DFT results

LAK + Landauer transport gives W at the Σ9 (114)[1-10] symmetric tilt grain boundary in fcc Rh (substituting for Rh, 0.82 solute atoms per nm²) (remark: the same calculation in r2SCAN missed its lab check on pure metals' clean boundaries; may not be converged) an increase in resistance-area product over the clean boundary of 0.023 fΩ m², a specific resistance of 0.422 fΩ m², a mean probability of electron backscattering at the interface of 50.2 % and a Landauer conductance per unit area of 1.191 ×10¹⁵ S/m².